Computed values

With BEEF-vdW, with its ensemble's spread, we obtain for Ru2TiGe (Fm-3m) a heat of formation of -0.69 eV/atom.